Simulation summary

At the evGW0@r²SCAN level, a Te-for-Cl substitution (Te_Cl) (18-fold site) in Ba7F12Cl2 [P-6] (1-in-4 replacement) shows a calculated widest gap near the Fermi level of 3.918 eV and a calculated gap between filled and empty levels of 2.962 eV.
According to r²SCAN+rVV10, an O-for-F substitution (O_F) in SnFBr [P21/m] (1-in-12 replacement) has a calculated widest gap near the Fermi level of 2.468 eV and a calculated gap between filled and empty levels of 0.000 eV.
According to HISS, a neutral Zr-on-Pd antisite (next to 8 Pd and 4 Zr) in ZrPd6Bi [P4/mmm] (32-atom cell) has a density of states within about 0.4 eV of the Fermi level of 0.399 states/eV per atom.
At the r2SCAN level, yttrium orthoscandate (YScO3) [R-3] shows a lattice constant a of 5.542 Å and a lattice constant c of 14.71 Å.